First-principles data

Ag2SnSi (space group Pmn21)
functional: r2SCAN meta-GGA
electronic DOS in a window of about ±0.2 eV centered on the Fermi energy: 0.365 states/eV per atom

Hg2SSe (space group No. 166)
functional: r2SCAN meta-GGA
remark: doubtful
electronic DOS in a window of about ±0.2 eV centered on the Fermi energy: 0.398 states/eV per atom